Computed values

MgZn2V3O8 (C2/m) / r²SCAN+U / calculated minimum vertical gap between the valence and conduction bands: 0.69 eV
cubic Y3Pd20P6(111) slab (Fm-3m), outermost layer 3 Pd, subsurface 3 Pd and 3 P / r²SCAN / outward shift δz of outer Pd atoms with respect to mid-slab: -0.22 Å
orthorhombic Pt3Pb2Se2(110) slab (Cmcm), outermost layer Se, subsurface Pb / r²SCAN / mean of the two principal surface stresses (tension positive): 0.4 N/m
tetragonal CuZn2AlTe4 (I-42m), nitrogen at the tellurium position, in the growth limit that most favours this defect / r²SCAN+rVV10 with HSE06 band edges / defect formation energy ΔHD,q (q = 0, EF = EV): 3.91 eV / defect formation energy ΔHD,q (q = -1, EF = EV): 3.96 eV
CdZn3S4 (P-43m), In on Cd's site, in the growth that favours it most / r²SCAN with HSE06 band edges (remark: further charges may be stable) / defect formation energy ΔHD,q (q = +1, EF = EV): -1.75 eV / defect formation energy ΔHD,q (q = -1, EF = EV): 4.60 eV
monoclinic Sr2AgAuO4(010) slab (C2/m), outermost layer half a layer of Sr, subsurface O, from the bulk band edges / r²SCAN / electron affinity: 0.79 eV
NiRhAs (P4/nmm), (001) surface, ending in Rh over As / r²SCAN / outward shift δz of outer Rh atoms with respect to mid-slab: -0.18 Å
Ca2Al2Hf2O9 (Pbcn), Mg on Al's site / r²SCAN with HSE06 band edges / number of unpaired electrons in the +2 charge state: 1 / number of unpaired electrons in the 0 charge state: 1 / number of unpaired electrons in the -1 charge state: 0.00
monoclinic ScHf2Zr3N6(001) slab (C2/m), outermost layer half a layer of Zr, subsurface 3 N / r²SCAN / outward shift δz of outer Zr atoms with respect to mid-slab: -0.22 Å
orthorhombic CdZn4Te4Se(100) slab (Imm2), outermost layer CdZn4Te4Se, subsurface CdZn4Te4Se / r²SCAN+rVV10 / surface energy σ: 0.44 J/m2
La2OSeF2 (R-3m), neutral Se vacancy, Se-rich / r²SCAN / unrelaxed formation energy E_f: 5.03 eV / change in total magnetic moment: 0.0 μ_B
triclinic Ba13Bi11O36(212) slab (P-1), outermost layer Ba8O7 (out of Ba12O10), subsurface O / r²SCAN / WF: 2.69 eV